The etch step (*O)3SiF + HF(g) → (*O)2SiF2 + *OH (HF breaking the Si-O back bond; biaxially strained by -4%) on α-cristobalite SiO2(101) surface with 4.9 single silanols/nm² (periodic slab with a lateral area of 1.50 nm²) was studied in HSE06-D3(BJ)//r2SCAN+rVV10 with a ωB97M-V cluster correction (remark: not checked against measurements), where its ΔE_ads prior to reaction (< 0 when bound) equals -0.65 eV and its product energy relative to the separated reactants equals 0.25 eV. Within HSE06-D3(BJ)//r2SCAN+rVV10, the etch step (*Ge)(*GeF)2GeF + HF(g) → (*GeF)2GeF2 + *GeH (HF breaking the Ge-Ge back bond) on F/Ge(110) at a coverage of one F on every top-layer Ge atom (periodic slab with a lateral area of 1.36 nm²) (remark: not checked against measurements) is found to have a ΔE_ads prior to reaction (< 0 when bound) of -0.28 eV and a product energy relative to the separated reactants of 0.25 eV.